DFT results

When an O atom (neighbours Ga at 1.82 Å (which has 3 O), Ga at 1.84 Å (4 O); 2.78 Å from the defect) at an O vacancy (charge 0; the missing O was bonded to 1 In and 2 Ga; nearest metals Ga at 1.6 Å, Ga at 1.7 Å, In at 2.0 Å, Ga at 3.0 Å and Ga at 3.3 Å) in amorphous indium gallium zinc oxide with an atomic ratio of In:Ga:Zn = 1:4:1 is calculated with LAK on r²SCAN geometries (remark: such values missed their lab check; a learned potential made the glass), the ¹⁷O quadrupolar coupling constant C_Q is 5.08 MHz and the asymmetry parameter η of the electric field gradient tensor is 0.23. When the gas-phase reaction cyclo[CH(SiH3)CHCHCHCH] → Cp + SiH3 is calculated with a collision-limit estimate on CCSD(T)//PBE0-D3(BJ) with Lindemann falloff (remark: not checked against measurements), the decadic logarithm of the maximum rate coefficient in s⁻¹ at 300 °C in 100 Pa of N2 is -8.1. When lone titanium atom on a free-standing one-layer 1T-PtSe2 membrane with two Se vacancies, one in each face and as near each other as possible (adsorption site, 46-atom periodic sheet) is calculated with r²SCAN+rVV10, the absolute HOMO level on the vacuum scale, atom side is -5.40 eV and the E_LUMO vs. vacuum level on the side with the atom is -4.40 eV. We ran PBE0-D3(BJ) on r²SCAN+rVV10 geometries on the reaction La-O + HF → La-F + H-O of one molecule with one La-O bond in amorphous La2Si2O7 (at one 2.36 Å bond picked for a low transition state and for a low product, with the attacked La bonded to 7 O, and the leaving O to 3 La at angles of 109° and 110° to the bond) (remark: a learned potential made the glass; the molecule falls apart with no barrier; the attacked bond doesn't fully break) and found that its calculated zone-center band gap of the reacted supercell is 6.84 eV. When the aqueous conversion of [MoO2(C6H5O3)(OH)(H2O)] (distorted octahedral, singlet, ligand bound by 1 carbonyl O and 1 phenolic O) to [MoO2(C6H5O3)(OH)] (trigonal bipyramidal, singlet, ligand bound by 1 carbonyl O and 1 phenolic O) (balanced by liquid water; ligand, in any protonation state: maltolate) is calculated with PBE0-D3(BJ)/SMD//B3LYP-D4 with no outer waters (remark: not checked against measurements), the standard Gibbs energy change at 25 °C is -1.3 kJ mol⁻¹. When scission of SiH3Cl* into SiH2Cl* and H* on the (011) face of PtSi terminated by Si (axes b < a < c) is calculated with RPBE//rev-vdW-DF2, the transition-state energy relative to the gas-phase reactant is 0.56 eV. We ran HSE06 + transition-state theory with r²SCAN prefactors on an O vacancy in amorphous In-Ga-Zn oxide (In:Ga:Zn = 1:1:4) (156-atom sample no. 3) (remark: a learned potential made the glass; not checked against measurements; the highest saddle's energy is only estimated) and found that its diffusion activation energy of the defect (charge state +2, 100–400 °C) is 1.41 eV and its base-10 logarithm of the diffusivity prefactor D0 in cm²/s in the +2 charge state, 100–400 °C is -1.6. When an O atom (bonded to 3 In and 1 Ga; 3.22 Å from the defect) at interstitial H (charge -1; as a hydroxyl; nearest metals Ga at 2.4 Å, Ga at 2.5 Å, In at 2.7 Å, In at 2.7 Å and Ga at 2.7 Å) in amorphous In-Ga-O with In:Ga = 1:1 is calculated with LAK on r²SCAN geometries (remark: such values missed their lab check; a learned potential made the glass; metals trap two of the electrons, and in HSE06 such forms are almost never as stable as charge +1; includes a lasting rearrangement of the glass), the ¹⁷O quadrupolar coupling constant C_Q is -2.20 MHz. When the CH2CCHC(CH2)O + O → CH2C(O)CHCCH + OH reaction with all species adsorbed on Mo(110) is calculated with harmonic transition-state theory on optB88-vdW//rev-vdW-DF2 (remark: the same calculation in rev-vdW-DF2 missed its lab check on barriers; a lower minimum lies just before the saddle), the log10 of the forward reaction rate per site in s⁻¹ at unit coverages and 200 °C is 0.5, the log10 of the forward reaction rate per site in s⁻¹ at unit coverages and 300 °C is 2.7 and the log10 of the forward reaction rate per site in s⁻¹ at unit coverages and 400 °C is 4.3. When antifluorite Rh2P is calculated with optB88-vdW//rev-vdW-DF2 (remark: not checked against measurements), the ΔHf (from solid Rh and black phosphorus) is -0.7 eV/atom. We ran r²SCAN ΔSCF on Sb substituting for Y in bixbyite Y2O3 (charge -2, on the Y site with 6 O at 2.25 to 2.33 Å, atom: O with 3 Y at 2.12 to 2.22 Å, 3.4 Å from the defect) (remark: such values missed their lab check) and found that its ΔEB(O 1s) relative to the perfect crystal is -1.33 eV, its initial-state contribution to the O 1s core-level shift relative to the perfect crystal is -1.26 eV and its final-state contribution to the O 1s core-level shift relative to the perfect crystal is -0.07 eV. We ran r²SCAN+rVV10 on rev-vdW-DF2 geometries on an ordered monolayer of the sulfonic acid C8H18O3S (R-SO3H → RSO3* + ½ H2, R = octyl) on bare Co(0001) (3.17 molecules per nm², 1 per cell) (remark: not checked against measurements; uncertain by about 0.2 μB) and found that its coating-induced spin moment change of the ferromagnetic slab is 0.5 μB per molecule. When the reaction NH2* → NH* + H* on Co/Si-terminated CoSi2(110) is calculated with r²SCAN+rVV10//rev-vdW-DF2 (remark: the same calculation in rev-vdW-DF2 missed its lab check), the activation energy from the adsorbed reactant is 1.23 eV. We ran PBEsol on r²SCAN geometries on dissolved Al in VN in P-6m2, #187 (Δμi ≤ 0 and vacancy E_f ≥ 0 as the only bounds on the rich limits, no limits from other compounds) (remark: the same calculation in r2SCAN missed its lab check; a structure wasn't relaxed in its final electronic state; this route is in doubt) and found that its activation energy for V-vacancy-mediated diffusion at equilibrium under V-rich conditions, referenced to the most stable site is 7.01 eV, its activation energy for N-vacancy-mediated diffusion at equilibrium under V-rich conditions, referenced to the most stable site is 7.86 eV, its activation energy for V-vacancy-mediated diffusion at equilibrium under N-rich conditions, referenced to the most stable site is 4.25 eV and its activation energy for N-vacancy-mediated diffusion at equilibrium under N-rich conditions, referenced to the most stable site is 16.13 eV. We ran ωB97M-V/C-PCM//B3LYP-D4 on the aqueous cleavage of the Si-Ge bond of Si(OSiH3)(GeH3)2-GeH3 (a cluster model of SiGe under its native oxide) by F⁻ (3 further explicit waters, etchant at 1 mol/L, associative path) (remark: this method missed its lab check) and found that its ΔG of the reactant complex vs. separated reactants (25 °C) is 46.6 kJ mol⁻¹, its Gibbs free energy of the first transition state (Si-F bond formation) relative to the separated reactants at 25 °C is 59.0 kJ mol⁻¹, its Gibbs energy change from the separated reactants to the first intermediate (adduct) at 25 °C is 25.5 kJ mol⁻¹, its free energy of intermediate 2, with the bond cleaved and a new group on the centre, relative to the isolated reactants at 25 °C is 27.4 kJ mol⁻¹, its ΔG(TS3) vs. separated reactants (Si–O formation, H transfer, 25 °C) is 52.6 kJ mol⁻¹ and its relative Gibbs energy of the post-reaction complex (25 °C, separated reactants as zero) is -54.8 kJ mol⁻¹. When adsorbed SiCl4 on the Si-terminated (011) facet of IrSi (axes chosen so that b < a < c) is calculated with r²SCAN+rVV10//rev-vdW-DF2 (remark: the same calculation in rev-vdW-DF2 missed its lab check on binding energies), the harmonic-oscillator adsorption free energy at 10 Pa, 200 °C is 0.65 eV, the harmonic-oscillator adsorption free energy at 10 Pa, 300 °C is 0.88 eV and the harmonic-oscillator adsorption free energy at 10 Pa, 400 °C is 1.11 eV. When adsorbed SiO on Ru(10-11) is calculated with rev-vdW-DF2 (remark: this method missed its lab check), the surface binding energy of the adsorbate, Eb (negative if bound) is -3.49 eV and the E_f [H2O(g)/SiH4(g)/H2(g) reference] is -2.18 eV. When substitutional H on the N site at the 180° domain wall lying in the (10-10) plane of wurtzite AlN (zigzag IDB*, defect charge +2 e, 1 defect/93 Å² of domain wall) is calculated with LDA on r²SCAN+rVV10 geometries (remark: not checked against measurements; uncorrected for its images' field, which can attract the wall), the defect binding energy at the domain wall, where positive values favor binding is 0.520 eV and the absolute energy difference between the two domains is 0.000 eV. We ran r²SCAN+rVV10 on the reaction EtOH → OEt* + H* (by O-H scission; EtOH = ethanol) on amorphous TiO2 with 4.1 OH per 100 Å² of surface (simulation cell cross-section 1.46 nm²) (remark: one patch of a glass that a learned potential made; the saddle may be that of another motion) and found that its H–O separation at the saddle point for the bond that forms is 0.97 Å, its O–Ti separation at the saddle point for the bond that forms is 1.77 Å, its O–H separation at the saddle point for the bond that breaks is 4.71 Å and its lower bound on the magnitude of the imaginary vibrational frequency at the transition state is 145 cm-1. When an O atom (bonded to 2 In and 1 Zn; 2.76 Å from the defect) at an O vacancy holding two H (charge +2; as one H on metal and a hydroxyl; the missing O was bonded to 4 In; nearest metals In at 2.1 Å, In at 2.3 Å, In at 2.6 Å, In at 2.6 Å and In at 3.3 Å) in amorphous indium gallium zinc oxide with an atomic ratio of In:Ga:Zn = 4:2:3 is calculated with LAK on r²SCAN geometries (remark: such values missed their lab check; a learned potential made the glass), the ¹⁷O quadrupolar coupling constant C_Q is 4.68 MHz. When the reaction [SbCl2(OH)(H2O)] + Cl⁻ + H⁺ ⇌ [SbCl3(H2O)] + H2O in aqueous solution is calculated with ωB97M-V/SMD//B3LYP-D4 with 12 explicit outer waters plus a DLPNO-CCSD(T) correction found without them (remark: not checked against measurements, and ωB97M-V/SMD's mean absolute error on binding constants is 1.8 log units), the logarithm of the equilibrium constant (log_10 K) at 25 °C is -0.6. We ran LAK on r²SCAN geometries on an O atom (neighbours Ga at 1.84 Å (which has 4 O), Ga at 1.99 Å (5 O), In at 2.19 Å (5 O); H at 1.93 Å; 1.93 Å from the defect) at interstitial H (charge 0; as H on metal; nearest metals Ga at 2.1 Å, Ga at 2.2 Å, Ga at 2.9 Å, Ga at 2.9 Å and In at 3.1 Å) in amorphous In-Ga-O with In:Ga = 1:5 (remark: a learned potential made the glass; the structure isn't a minimum in HSE06; this form is never the stable one in HSE06) and found that its one-third of the trace of the ¹⁷O hyperfine tensor is -80.0 MHz, its ¹⁷O hyperfine coupling Axx (smallest-magnitude principal value) is -43.0 MHz, its ¹⁷O hyperfine principal value (intermediate in magnitude) is -45.0 MHz and its ¹⁷O hyperfine principal value (largest in magnitude) is -151 MHz. When the gas-phase dissociation Ta(NMe2)5 → Ta(NMe2)4 + NMe2 is calculated with ωB97M-V//ωB97X-D3(BJ) (remark: not checked against measurements), the bond dissociation energy D_0 is 2.83 eV. We ran PBE0-D3(BJ)//ωB97X-D3(BJ) on the dissociative (e,2e) reaction of gas-phase InF3(C2H4) leading to neutral InF2(C2H4) and the F⁺ ion (remark: not checked against measurements) and found that its thermodynamic energy threshold E_thr at 0 K is 21.92 eV. We ran PBEsol + Landauer transport on the D022 Al3Nb(112) / 4 atomic planes of hcp Ru(0001) / D022 Al3Nb(112) junction (bottom-to-top order, 3:13:3 commensurate interface supercell (surface cells per layer), max. strain 2.7%, layer-to-layer twist of close-packed rows 19°, then 19°, top and bottom electrodes aligned) (remark: the same calculation in r2SCAN missed its lab check on sharp joins of pure metals; an idealized interface; sensitive to the cell, as the crystal has few channels) and found that its specific resistance (resistance × area) is 9.50 fΩ m², its average electron reflection coefficient is 49.8 % and its Landauer G/A is 0.05246 ×10¹⁵ S/m². When N on O's site next to a vacancy of Ga in InGaZnO4 in P2/m (with its cations ordered, in its lowest form at each charge) is calculated with HSE06 (remark: the pair may not be bound; the supercell may bias an open shell's anisotropy; not checked against measurements), the lowest principal elastic dipole moment at charge -3 and EF = Ev (positive sign: defect expands the lattice) is 4.9 eV, the P2 (principal elastic dipole components ordered P1 ≤ P2 ≤ P3, positive = expansive), q = -3, EF = E_VBM is 12.7 eV and the largest elastic dipole eigenvalue at charge -3, Fermi energy at the valence-band maximum (positive if the lattice expands) is 20.5 eV. We ran HSE06 + Boltzmann transport with a constant mean free path on NiBi3 in Pnma, #62 (DFT-r2SCAN optimised structure, b0 < a0 < c0) (remark: the same calculation in r2SCAN missed its lab check; without dispersion, so weakly bound layers or chains may lie too far apart; a component's sign depends on the scattering that is assumed; so anisotropic that a polycrystal's value can lie far from the mean) and found that its ordinary RH at 295 K (H ∥ a, low-field limit, negative if electron-like) is 3.58 ×10⁻¹⁰ m³/C, its initial slope dρ_H/dB of the ordinary Hall resistivity for B ∥ b at 295 K (negative if electron-like) is 2.49 ×10⁻¹⁰ m³/C, its 295 K low-field ordinary Hall coefficient (B along c, electrons negative, holes positive) is 5.25 ×10⁻¹⁰ m³/C and its low-field ordinary Hall constant at 295 K, averaged over field directions (positive if hole-like) is 3.77 ×10⁻¹⁰ m³/C. When the reaction Si-O + H2 → Si-H + H-O of one molecule with one Si-O bond in porous organosilicate glass (SiCOH) with two methyl groups to three Si (modelled as Si27C18O45H54) (at one 1.62 Å bond picked as typical, with the attacked Si bonded to 3 O and 1 C, and the leaving O to 2 Si at an angle of 139° to the bond) is calculated with r²SCAN+rVV10 (remark: barely checked against measurements; the glass is a bond-switching model; probably about 0.2 eV too low, to judge by coupled cluster on molecules), the barrier height ΔE‡ relative to the infinitely separated molecule and glass is 2.76 eV and the activation barrier ΔE‡ referenced to the molecule's most stable precursor state at the bond is 2.84 eV. We ran B2GP-PLYP-D3(BJ)//ωB97X-D3(BJ) on the gas-phase dissociative ionization e⁻ + InH2(OH2) → InH2 + H2O⁺ + 2 e⁻ (remark: not checked against measurements) and found that its thermodynamic energy threshold E_thr at 0 K is 12.81 eV. When a free-standing 1.01 nm diameter [100] nanowire of TaAs in I41md (16 atoms per repeat, as Ta8As8, 300 K, current along the wire) is calculated with PBEsol on rescaled r²SCAN geometries (remark: not checked against measurements; partly reconstructed from the ideal cut), the ballistic conductance at -0.2 eV relative to the Fermi level is 3.38 G₀, the ballistic conductance at -0.1 eV relative to the Fermi level is 2.57 G₀, the ballistic conductance at +0.1 eV relative to the Fermi level is 2.79 G₀ and the ballistic conductance at +0.2 eV relative to the Fermi level is 3.66 G₀. We ran r²SCAN on r²SCAN+rVV10 geometries on a surface Ru atom (bonded to 6 Al and 4 Ru, and to N of the adsorbate; 0.2 Å above the adsorbate-free surface's top heavy atom) beside intact adsorbed NF3 on bare RuAl(110) (coverage 1.00 per nm²) (remark: at best metastable, as a reacted form is lower) and found that its Q_Bader of Ru (ground state) is -1.46 e and its Q_Bader of Ru (final state, incl. core-hole charge) is -1.35 e. When TiN(111), with a full layer of NH in the places of the next N is calculated with r²SCAN+rVV10 (remark: an idealized termination), the electron work function is 2.5 eV.